According to ωB97X-D3(BJ), gaseous Co(CO)2(NO)(SMe2) (name: dicarbonyl(dimethyl sulfide)(nitrosyl)cobalt) has an angle between the Co–N and Co–S bonds of 110 deg.